Computed values

r²SCAN gives orthorhombic Ba2U2O7 (Imma) a bulk modulus of 112 GPa.
r²SCAN gives rhombohedral ZnS2O6F2 (R-3) a net magnetic moment of 0.00 μB/atom.
r2SCAN+rVV10 gives orthorhombic Pt2S3 (Pmmn) a volume of 21.5 Å³/atom.
r²SCAN gives orthorhombic TmAsS (Pnma) a volume of 19.9 Å³/atom.
r²SCAN predicts that a neutral oxygen monovacancy in trigonal CsRe(PO4)2 (P-3) has a change of the net moment by a vacancy of 0.00 μB.
r2SCAN+rVV10 gives orthorhombic ordered Mg0.8Zn0.2Se (110) (Cmc21) a surface energy of 0.57 J/m2.
r2SCAN+rVV10 predicts that ScGa(BO3)2 (R-3) has a bulk modulus of 199 GPa.
r2SCAN+rVV10 gives trigonal SrInSnH (01-11) (P3m1) (remark: may be polar) a surface energy of 0.79 J/m2.
r²SCAN gives the (0001) surface of WNiP2 (P63/mmc) (remark: on (0001)) a barrier to splitting gaseous H2S in r2SCAN of 0.00 eV.
r²SCAN predicts that rhombohedral Zn2Ga2O5 (R3m) has a net magnetic moment of 0.00 μB/atom.
r²SCAN predicts that the (10-10) surface of Ta11VN12 (R32) has a work function of 4.68 eV.
r2SCAN+rVV10 predicts that rhombohedral Y2AsO (0001) (R-3m) has a surface energy of 0.83 J/m2.
r²SCAN predicts that Zr15N16 (P-1) has a shear modulus of 155 GPa and a Young's modulus of 385 GPa.
r²SCAN gives Hf2MoIr (Fm-3m) (remark: the magnetic order is undecided) a net magnetic moment of 0.05 μB/atom.
As measured, ThSe3 (P21/m) has a density of 6.69 g/cm³ (ZrSe3 type, directly measured, not X-ray). r2SCAN+rVV10 predicts that ThSe3 (P21/m) has a density of 6.70 g/cm³, an energy above competing phases of 6 meV/atom and a cohesive energy of 5.18 eV/atom.
r²SCAN gives orthorhombic CsNbB2O6 (Pmn21) an electronic permittivity by r2SCAN of 3.25.
r2SCAN+rVV10 gives tetragonal Ag2TeF6 (001) (P42/mnm) (remark: the crystal distorts in a learned potential) a semilocal electron affinity of 3.32 eV and a semilocal ionisation energy of 6.15 eV.
a hydrogen-like model (on r2SCAN+rVV10's band mass) gives a germanium-for-antimony substitution in wurtzite InSb (remark: a hydrogen-like estimate) a defect's acceptor level, above the valence-band top of 0.03 eV and a defect's deepest level, from the nearer band edge of 0.03 eV.
r²SCAN gives monoclinic Pr4Sb3Se (10-1) (P2/c) (remark: on (10−1), N next to Pr, H to Pr and Sb) a barrier to splitting adsorbed NH3 in r2SCAN of 1.70 eV, a barrier to splitting gaseous NH3 in r2SCAN of 0.78 eV, an energy of NH3's fragments side by side in r2SCAN of 0.63 eV and a transition-state energy for splitting NH3 in r2SCAN of 0.777 eV.
r²SCAN gives monoclinic Na2SnSe3 (010) (P21/c) a surface energy of 0.20 J/m2.
HSE gives monoclinic Pb7Ni8ZrI8O48 (C2) a density of 6.56 g/cm³ and an energy above competing phases of 5 meV/atom.
G₀W₀@r2SCAN gives tetragonal ordered Mg0.5Cd0.5SiP2 (I-4) a computed band gap by G0W0 of 2.31 eV.
r2SCAN's bands with HSE06's correction to the gap (with spin-orbit coupling) gives CuPt-ordered Ga0.5Al0.5As (R3m) (temperature: 300, doping: 20) a computed band gap with spin-orbit coupling, negative for an overlap of 1.62 eV.
HSE06+D3 gives rhombohedral ordered Hg0.2Cd0.8Se (R3m) a volume of 27.8 Å³/atom.
r²SCAN gives orthorhombic ScIrGe (Pnma) an elongation of the equilibrium shape of 1.05, a flatness of the equilibrium shape of 1.12, a share of the equilibrium shape on its main form of face of 30 %, a mean surface energy of the equilibrium shape of 1.686 J/m², a formation energy of a 5 nm particle of -0.812 eV per atom and a sphericity of the equilibrium shape of 0.94.
r²SCAN gives Zr3Pd12Cd (P4/mmm) a net magnetic moment of 0.00 μB/atom.
r2SCAN+rVV10 gives ZrSnO4 (P2/c) a formation energy of -2.84 eV/atom.
r²SCAN gives orthorhombic Cs2WO4 (Pnma) a volume of 23.5 Å³/atom.
r²SCAN gives tetragonal AgMg2InTe4 (I-42m) a volume of 33.9 Å³/atom.
r2SCAN+U+rVV10 gives tetragonal Cs2MnCl5 (P4/mmm) a formation energy of -1.86 eV/atom.
the study of a defect (r2SCAN+rVV10, against HSE06's band edges, with one trapped carrier's self-interaction removed) predicts that a thallium-for-magnesium substitution in tetragonal ordered Mg0.5Cd0.5Se (P-4m2) has a defect's formation energy in mid-gap, under the growth that favours it of 0.32 eV.
HSE06, as a correction to r2SCAN gives orthorhombic Ca3VN3 (010) (Cmcm) an ionisation energy by HSE06 of 2.72 eV and an electron affinity by HSE06 of 0.84 eV.